First-principles data

* Ni4Co4Mn [#139], (100) slab, t_film = 3.7 Å: DFT (PBEsol) surface energy per unit area 2.74 J m-2
* Mg2ZnSi [Amm2], (010) surface, 7.8 Å film: PET-OMAD-S (machine-learned potential) surface energy per unit area 0.88 J m-2
* NiCo4Ru [#38], (110) slab, t_film = 5.3 Å: DFT (PBEsol) surface energy per unit area 3.08 J m-2
* Pt6Co7 [#166], (10-11) slab, t_film = 4.0 Å: PBEsol+SOC (remark: doubtful: it includes the strain energy of another functional's geometry) surface energy per unit area 2.17 J m-2
* Ni2Pt3Co3 [#71], (010) slab, t_film = 9.3 Å: DFT (r2SCAN) (remark: doubtful: it includes the strain energy of another functional's geometry) surface energy per unit area 2.15 J m-2
* BiInRh [#216], (110) slab, t_film = 6.8 Å: DFT (r2SCAN) surface energy per unit area 0.77 J m-2
* Pd6Ca2Si [#166], (0001) slab, t_film = 10.1 Å: HISS (remark: doubtful: it includes the strain energy of another functional's geometry) surface energy per unit area 1.17 J m-2
* Bi4Pt3Te2 [#157], (10-10) slab, t_film = 18.3 Å: hybrid DFT (HSE06) (remark: doubtful: it includes the strain energy of another functional's geometry) surface energy per unit area 0.61 J m-2
* NbTe4 [P4/mcc], (100) surface, 6.5 Å film: MACE-MPA-0 (machine-learned potential) surface energy per unit area 0.13 J m-2
* AlGaNAs [#31], (100) slab, t_film = 8.7 Å: HISS (remark: doubtful: it includes the strain energy of another functional's geometry) surface energy per unit area 0.64 J m-2
* AlGa3As3Sb [#160], (11-20) slab, t_film = 8.2 Å: hybrid DFT (HSE06) surface energy per unit area 0.60 J m-2
* LaHfAu2Ga2 [P-6m2], (11-20) surface, 4.4 Å film: DFT (r2SCAN) surface energy per unit area 1.37 J m-2
* Ru2Y3Ge4 [#12], (010) slab, t_film = 8.6 Å: N12 (remark: doubtful: it includes the strain energy of another functional's geometry) surface energy per unit area 1.65 J m-2
* V2Ti3ZrC6 [#12], (110) slab, t_film = 8.7 Å: r²SCAN+D3(BJ)-ATM+SOC (remark: doubtful: it includes the strain energy of another functional's geometry) surface energy per unit area 2.79 J m-2
* t-sodium thioantimonate, (100) slab, t_film = 10.6 Å: DFT (r2SCAN) surface energy per unit area 0.28 J m-2
* Ga3NiBa [#107], (100) slab, t_film = 11.0 Å: SevenNet-l3i5 (machine-learned potential) surface energy per unit area 0.51 J m-2